At the HSE06 on r2SCAN+rVV10 geometries level, a bilayer of GaSe-type GaInS2 (S-Ga-In-S from the bottom) in AbbA CaaC stacking (site order: bottom to top, uppercase = anion) (remark: not checked against measurements) shows a theoretical band-gap energy of 2.32 eV.

At the DFT (LDA) level, a bilayer of GaSe-type GaInSe2 (Se-Ga-In-Se from the bottom) in AbbA BaaB stacking (site order: bottom to top, uppercase = anion) (remark: not checked against measurements) shows a theoretical band-gap energy of 1.06 eV.

At the HSE06 on r2SCAN+rVV10 geometries level, vacancy-compensated Al-doped Pca2₁ ZrO₂ (Al on 12.5% of cation sites, vacancies on 3.12% of O sites) with the dopants filling adjacent cation planes normal to b in turn (zero stress, Zr₂₈Al₄O₆₂ supercell, lowest-energy unconstrained polarization switching path found for 32 formula units) (remark: the polar phase is strongly distorted) shows a theoretical band-gap energy (at the transition state) of 5.20 eV.

At the HSE06 on r2SCAN+rVV10 geometries level, a bilayer of BiTeCl (Te-Bi-Cl from the bottom) in AbC BaC stacking (site order: bottom to top, uppercase = anion) (remark: not checked against measurements) shows a theoretical band-gap energy of 1.51 eV.

At the HSE06 on r2SCAN+rVV10 geometries level, polar orthorhombic (Pca21) Hf0.5Zr0.5O2 with Gd on 12.5% of the cation sites and compensating vacancies on 3.12% of the O sites (clamped to the polar phase's (111) plane at 0% biaxial strain, in its own lowest orientation, one quasi-random Hf14Zr14Gd4O62 cell) (remark: not checked against measurements; 4f levels left out) shows a theoretical band-gap energy (counting any defect levels) of 5.27 eV.

According to DFT (LDA), a 4-layer stack of GaSe in AbbA CaaC BccB CbbC stacking (site order: bottom to top, uppercase = anion) (remark: not checked against measurements) has a theoretical band-gap energy of 1.20 eV.

According to DFT (LDA), Sc/V co-doped orthorhombic Pbcn HfO₂ with 3.12% Sc and 3.12% V on the cation sites (fully relaxed, single Hf₃₀ScVO₆₄ SQS) (remark: not checked against measurements) has a theoretical band-gap energy (counting any defect levels) of 2.26 eV.

According to HSE06 on r2SCAN+rVV10 geometries, cation-codoped polar orthorhombic Hf₀.₅Zr₀.₅O₂ containing Sr (3.12% of cation sites) and W (3.12% of cation sites) (σ = 0, one Hf₁₅Zr₁₅SrWO₆₄ SQS supercell, coherent polarization reversal with polar/spacer layer exchange) has a theoretical band-gap energy (at the transition state) of 4.23 eV.

At the hybrid DFT (HSE06) level, the P21/c monoclinic phase of ZrO₂ with Na dopants at 6.25% of cation sites and charge-neutralizing O vacancies at 4.69% of sites (fully relaxed, single Zr₃₀Na₂O₆₁ SQS) (remark: not checked against measurements) shows a theoretical band-gap energy (counting any defect levels) of 5.18 eV.

At the DFT (LDA) level, polar o-ZrO₂ with 3.12% of the cations replaced by Be and 1.56% of the O sites left vacant as compensation (in-plane lattice fixed to the polar phase's (001) plane at +2% biaxial strain, most stable orientation of this phase, one Zr₃₁BeO₆₃ special quasirandom structure) (remark: not checked against measurements) shows a theoretical band-gap energy (counting any defect levels) of 3.61 eV.

According to HSE06 on r2SCAN+rVV10 geometries, Pca2_1 HfO₂ with 12.5 cat.% La filling consecutive cation layers one by one along the a axis and compensating V_O on 3.12% of O sites (zero stress, Hf₂₈La₄O₆₂ supercell, lowest-energy unconstrained polarization switching path found for 32 formula units) has a theoretical band-gap energy (at the transition state) of 5.50 eV.

According to r2SCAN+rVV10, the antipolar Pbca phase of Hf₀.₅Zr₀.₅O₂ with Al and Ta substituted on 6.25% and 6.25% of the cation sites, respectively (in-plane lattice fixed to the polar phase's (001) plane at +2% biaxial strain, most stable orientation of this phase, one Hf₁₄Zr₁₄Al₂Ta₂O₆₄ special quasirandom structure) (remark: not checked against measurements) has a theoretical band-gap energy (counting any defect levels) of 4.03 eV.

According to r2SCAN+rVV10, cubic rocksalt (B1) AlN with zinc and molybdenum substituting 25% and 8.33% of the cations, respectively (fully relaxed, single Al₃₂Zn₁₂Mo₄N₄₈ SQS) (remark: the same calculation in HSE06 missed its lab check) has a theoretical band-gap energy (counting any defect levels) of 0.81 eV.

According to HSE06 on r2SCAN+rVV10 geometries, cubic zinc-blende AlN with 4.17% of the cations substituted by B and 4.17% by Gd (fully relaxed, single Al₄₄B₂Gd₂N₄₈ SQS) (remark: this method missed its lab check; 4f levels left out) has a theoretical band-gap energy (counting any defect levels) of 4.14 eV.

According to HSE06 on r2SCAN+rVV10 geometries, wurtzite ZnO with Ga on 4.17% of the cation sites and compensating vacancies on 2.08% of the cation sites (stress-free, one quasi-random Zn45Ga2O48 cell, lowest unconstrained path found for polarization reversal in 48 formula units) has a theoretical band-gap energy (at the transition state) of 2.51 eV.

At the DFT (LDA) level, α-In₂Se₃-structured bilayer In₂S₃ with cation coordination 4-6-6-4 and site sequence AbBcA BaCcB from bottom to top (4 GPa pressure applied perpendicular to the layers, first letter is the lowest site, anion sites in capitals) (remark: not checked against measurements; a layer's own planes slip at some shifts, so it may keep its form only by symmetry) shows a theoretical band-gap energy of 0.56 eV.

At the HSE06 on r2SCAN+rVV10 geometries level, polar o-Hf₀.₅Zr₀.₅O₂ with 3.12% of the cations replaced by Be and 1.56% of the O sites left vacant as compensation (in-plane lattice fixed to the polar phase's (111) plane at -2% biaxial strain, most stable orientation of this phase, one Zr₁₆Hf₁₅BeO₆₃ special quasirandom structure) (remark: not checked against measurements) shows a theoretical band-gap energy (counting any defect levels) of 5.51 eV.

At the HSE06 on r2SCAN+rVV10 geometries level, cubic rocksalt (B1) GaN with lithium and silicon substituting 8.33% and 16.7% of the cations, respectively (fully relaxed, single Ga₃₆Si₈Li₄N₄₈ SQS) (remark: this method missed its lab check) shows a theoretical band-gap energy (counting any defect levels) of 2.45 eV.

According to HSE06 on r2SCAN+rVV10 geometries, zinc blende AlN with Ga on 4.17% of the cation sites and Gd on 4.17% of the cation sites (stress-free, one quasi-random Al44Ga2Gd2N48 cell) (remark: this method missed its lab check; 4f levels left out) has a theoretical band-gap energy (counting any defect levels) of 4.30 eV.

At the DFT-PBEsol level, monoclinic (P21/c) HfO2 with Mg on 3.12% of the cation sites and W on 3.12% of the cation sites (stress-free, one quasi-random Hf30MgWO64 cell) (remark: not checked against measurements) shows a theoretical band-gap energy (counting any defect levels) of 2.28 eV.

According to HSE06 on r2SCAN+rVV10 geometries, polar orthorhombic (Pca21) HfO2 with Y on 6.25% of the cation sites and compensating vacancies on 1.56% of the O sites ((001) film at +3% biaxial strain, one quasi-random Hf30Y2O63 cell, uniform polarization reversal with oxygen crossing the cation planes, through Pbcm) has a theoretical band-gap energy (at the transition state) of 4.51 eV.

According to DFT-PBEsol, GaN in the flat-layer P6_3/mmc-type hexagonal structure (planarity imposed), with Be on 8.33% and Zr on 8.33% of cation sites (fully relaxed, single Ga₄₀Be₄Zr₄N₄₈ SQS) (remark: the same calculation in HSE06 missed its lab check) has a theoretical band-gap energy (counting any defect levels) of 1.42 eV.

At the hybrid DFT (HSE06) level, t-phase HfO₂ (P42/nmc) with 18.8% Pr (cation-site basis) and 4.69% compensating O vacancies (O-site basis) (fully relaxed, single Hf₂₆Pr₆O₆₁ SQS) (remark: not checked against measurements; the tetragonal cell is distorted, and is tetragonal only on average; nearer to cubic than to tetragonal; 4f levels left out) shows a theoretical band-gap energy (counting any defect levels) of 5.61 eV.

According to DFT (r2SCAN), cation-codoped polar orthorhombic Hf₀.₅Zr₀.₅O₂ containing Sc (9.38% of cation sites) and P (9.38% of cation sites) (fully relaxed, single Hf₁₃Zr₁₃Sc₃P₃O₆₄ SQS) (remark: not checked against measurements) has a theoretical band-gap energy (counting any defect levels) of 4.26 eV.